Relaxed structures from a DFT study of Mn substituting for Al at the Σ11 (113)[1-10] symmetric tilt grain boundary in L12 Al3Sc

They can include metastable forms and reference structures, such as a clean host or a free molecule. Learned potentials proposed many of the starting structures, and made any amorphous part.

A bicrystal and its third vector (Al131MnSc44, net moment 3 μB), relaxed in r2SCAN:
176
Lattice="11.5587 0 -0.0003 -2.8897 9.5839 0.0001 -0.0008 0 27.6857" pbc="T T T"
Al 4.334 4.708 -0.001
Al 10.113 4.708 -0.001
Sc 1.445 4.838 0
Sc 7.223 4.838 -0.001
Al 0.031 9.57 0
Al 2.857 9.57 0
Al 5.812 9.572 -0.001
Al 8.637 9.57 -0.001
Al -0.009 2.576 1.354
Al 2.897 2.577 1.354
Al 5.77 2.577 1.355
Al 8.677 2.576 1.353
Al 1.444 7.407 1.386
Al 7.224 7.408 1.385
Sc -1.445 7.4 1.472
Sc 4.334 7.4 1.469
Sc 4.333 0.416 2.614
Sc 10.113 0.416 2.615
Al 1.444 0.469 2.558
Al 7.223 0.469 2.56
Al 0.01 5.193 2.553
Al 2.878 5.194 2.554
Al 5.789 5.194 2.553
Al 8.658 5.193 2.553
Sc 1.444 3.051 3.837
Al 4.334 3.052 3.81
Sc 7.223 3.051 3.836
Al 10.113 3.052 3.81
Al 0 7.848 3.853
Al 2.889 7.848 3.852
Al 5.779 7.847 3.852
Al 8.668 7.848 3.852
Sc -1.446 5.664 5.039
Sc 4.334 5.663 5.041
Al 7.224 5.668 5.05
Al 0.002 0.876 5.071
Al 2.888 0.877 5.07
Al 5.781 0.876 5.07
Al 8.665 0.875 5.069
Al 1.444 5.668 5.05
Al 0 3.495 6.308
Al 2.889 3.494 6.306
Al 5.779 3.494 6.306
Al 8.668 3.496 6.308
Al -1.445 8.275 6.315
Sc 1.444 8.282 6.307
Al 4.334 8.275 6.313
Sc 7.224 8.281 6.306
Sc 1.445 1.309 7.541
Al 4.334 1.315 7.534
Sc 7.223 1.309 7.54
Al 10.113 1.313 7.532
Al -0.002 6.094 7.537
Al 2.89 6.093 7.537
Al 5.78 6.091 7.536
Al 8.67 6.093 7.537
Al 1.448 3.922 8.799
Sc 4.334 3.927 8.796
Al 7.221 3.921 8.797
Sc 10.114 3.925 8.802
Al 0.001 8.712 8.777
Al 2.886 8.714 8.774
Al 5.783 8.713 8.774
Al 8.666 8.711 8.776
Al -0.002 1.738 9.992
Al 2.886 1.748 10.001
Al 5.781 1.747 10
Al 8.672 1.738 9.991
Al -1.446 6.535 10.032
Sc 1.448 6.537 10.004
Al 4.334 6.532 10.029
Sc 7.221 6.534 10.004
Sc -1.447 9.169 11.227
Sc 4.336 9.172 11.222
Al 0.017 4.392 11.285
Al 2.912 4.404 11.339
Al 5.756 4.404 11.339
Al 8.653 4.392 11.285
Al 1.449 9.108 11.293
Al 7.219 9.106 11.298
Sc 4.334 2.166 12.391
Sc 10.114 2.189 12.373
Al 1.444 2.177 12.459
Al 7.225 2.176 12.459
Al -0.007 7.007 12.489
Al 2.92 6.978 12.501
Al 5.751 6.979 12.502
Al 8.674 7.007 12.489
Al 0.026 0.011 13.842
Al 8.639 0.007 13.842
Sc 1.412 4.747 13.842
Sc 7.255 4.748 13.842
Al -1.445 4.878 13.842
Mn 4.334 4.95 13.842
Al -0.044 9.582 13.842
Al 2.933 9.58 13.842
Al 1.442 2.177 15.225
Al 7.223 2.175 15.225
Al -0.007 7.006 15.196
Al 2.919 6.979 15.183
Al 5.75 6.978 15.183
Al 8.673 7.007 15.195
Sc 4.332 2.166 15.293
Sc 10.112 2.189 15.311
Al 2.911 4.404 16.346
Al 5.755 4.404 16.345
Al 0.016 4.392 16.4
Al 8.652 4.392 16.399
Al 1.448 9.108 16.392
Al 7.218 9.106 16.386
Sc -1.447 9.169 16.458
Sc 4.335 9.172 16.462
Al -0.003 1.738 17.692
Al 2.885 1.748 17.683
Al 5.78 1.747 17.684
Al 8.67 1.738 17.693
Al -1.447 6.535 17.652
Sc 1.447 6.537 17.681
Al 4.333 6.532 17.656
Sc 7.22 6.534 17.68
Al 1.447 3.922 18.885
Sc 4.333 3.927 18.888
Al 7.22 3.921 18.887
Sc 10.113 3.925 18.882
Al 0 8.712 18.908
Al 2.885 8.714 18.91
Al 5.782 8.713 18.91
Al 8.665 8.711 18.908
Sc 1.444 1.309 20.144
Al 4.333 1.315 20.15
Sc 7.222 1.309 20.144
Al -0.003 6.094 20.148
Al 2.889 6.093 20.147
Al 5.779 6.091 20.148
Al 8.668 6.093 20.147
Al 10.112 1.313 20.152
Al -0.002 3.495 21.377
Al 2.888 3.494 21.378
Al 5.778 3.494 21.378
Al 8.667 3.496 21.376
Al -1.447 8.275 21.37
Sc 1.443 8.282 21.377
Al 4.333 8.275 21.371
Sc 7.223 8.281 21.378
Al 0.001 0.876 22.614
Al 2.886 0.877 22.614
Al 5.78 0.876 22.615
Al 8.664 0.875 22.615
Sc -1.447 5.664 22.646
Al 1.443 5.668 22.634
Sc 4.333 5.663 22.643
Al 7.223 5.668 22.634
Sc 1.443 3.051 23.847
Sc 7.222 3.051 23.848
Al -0.001 7.848 23.832
Al 2.887 7.848 23.833
Al 5.778 7.847 23.833
Al 8.667 7.848 23.832
Al 4.333 3.052 23.874
Al 10.112 3.052 23.874
Sc 4.332 0.416 25.07
Sc 10.112 0.416 25.069
Al 1.443 0.469 25.126
Al 7.222 0.469 25.124
Al 0.008 5.193 25.131
Al 2.877 5.194 25.13
Al 5.788 5.193 25.131
Al 8.657 5.193 25.131
Sc -1.446 7.4 26.213
Sc 4.333 7.4 26.215
Al -0.01 2.576 26.331
Al 2.896 2.577 26.33
Al 5.769 2.577 26.33
Al 8.675 2.576 26.331
Al 1.443 7.407 26.299
Al 7.222 7.408 26.299

A bicrystal and its third vector (Al65MnSc22, net moment 3.3 μB), relaxed in r2SCAN:
88
Lattice="5.7793 0 0.0004 2.8897 9.5839 0.0001 0.0017 -0.0003 27.6746" pbc="T T T"
Al 4.335 4.703 0.001
Sc 7.225 4.836 0.001
Al 5.812 9.572 0
Al 8.637 9.572 0.002
Al 2.9 2.576 1.355
Al 5.771 2.574 1.354
Al 7.229 7.407 1.388
Sc 4.339 7.4 1.472
Sc 4.335 0.415 2.616
Al 1.446 0.468 2.562
Al 2.882 5.192 2.554
Al 5.792 5.192 2.555
Sc 1.446 3.05 3.837
Al 4.336 3.05 3.813
Al 2.89 7.848 3.853
Al 5.783 7.848 3.854
Sc 4.337 5.663 5.04
Al 2.888 0.878 5.071
Al 5.784 0.878 5.071
Al 7.227 5.67 5.05
Al 2.891 3.495 6.305
Al 5.782 3.495 6.306
Al 4.337 8.277 6.316
Sc 7.226 8.282 6.307
Sc 1.447 1.313 7.541
Al 4.336 1.315 7.532
Al 2.894 6.094 7.534
Al 5.78 6.095 7.535
Al 1.447 3.923 8.799
Sc 4.337 3.929 8.793
Al 2.888 8.713 8.773
Al 5.785 8.713 8.773
Al 2.89 1.747 9.996
Al 5.784 1.747 9.996
Al 4.337 6.535 10.022
Sc 7.226 6.536 9.996
Sc 4.336 9.172 11.217
Al 2.909 4.403 11.326
Al 5.765 4.404 11.326
Al 7.226 9.095 11.303
Sc 4.338 2.168 12.386
Al 1.448 2.173 12.457
Al 2.918 6.979 12.496
Al 5.754 6.979 12.496
Sc 1.447 4.742 13.839
Mn 4.337 4.951 13.838
Al 2.931 9.572 13.839
Al 5.742 9.572 13.838
Al 1.445 2.172 15.222
Al 2.918 6.98 15.181
Al 5.754 6.979 15.181
Sc 4.335 2.168 15.29
Al 2.907 4.404 16.352
Al 5.764 4.403 16.351
Al 7.225 9.095 16.374
Sc 4.336 9.172 16.46
Al 2.888 1.746 17.682
Al 5.782 1.747 17.681
Al 4.336 6.535 17.655
Sc 7.226 6.536 17.68
Al 1.446 3.923 18.878
Sc 4.336 3.929 18.884
Al 2.887 8.713 18.904
Al 5.784 8.713 18.904
Sc 1.445 1.313 20.136
Al 4.335 1.315 20.146
Al 2.892 6.095 20.142
Al 5.779 6.095 20.142
Al 2.89 3.495 21.371
Al 5.781 3.495 21.372
Al 4.336 8.277 21.361
Sc 7.225 8.283 21.37
Al 2.888 0.878 22.606
Al 5.784 0.878 22.607
Sc 4.336 5.663 22.637
Al 7.225 5.67 22.627
Sc 1.447 3.05 23.84
Al 2.889 7.849 23.823
Al 5.783 7.849 23.824
Al 4.336 3.051 23.864
Sc 4.336 0.415 25.062
Al 1.446 0.468 25.115
Al 2.882 5.192 25.122
Al 5.791 5.192 25.122
Sc 4.334 7.399 26.205
Al 2.901 2.575 26.322
Al 5.772 2.576 26.322
Al 7.224 7.407 26.29
